First-principles data

Calculations on AgIn2AlSb2Te2 [P-4m2] with r2SCAN+rVV10 yield a shear modulus of 19 GPa and a modulus of elasticity of 50 GPa.
Calculations on Li on the Zn site in CuZn10Ga3Al4V6N24 [P1] with r2SCAN, against HSE06's band edges yield an E_A − E_V of 0.29 eV, a deepest defect energy level (above the VBM or below the CBM, whichever is closer) of 0.29 eV, an acceptor PL peak energy of 1.71 eV and a defect capture barrier E_b (classical) of 3.52 eV.